First-principles data

[DFT-HSE06] Ra2BiSb3O12 (C2) (remark: doubtful: it includes the strain energy of another functional's geometry): energy of mixing from RaBi2O6 and RaSb2O6 in the P-31m structure = 2.585 meV/atom